Calculated properties

DFT-PBEsol run on tetragonal lanthanum oxyfluoride (P4/nmm), uniaxial strain ∥ [110]: -3.6%, transverse dimensions constant finished: static dielectric constant = 13.1
DFT-PBE run on rhombohedral BaTiO3 (R3m), -1% uniaxial strain along [0001] (remark: doubtful) finished: static dielectric constant = 35.0 [expt.: unstrained BaTiO3 (trigonal, R3m): static permittivity 500 (173 to 203 K, approximate, below 1e8 Hz)]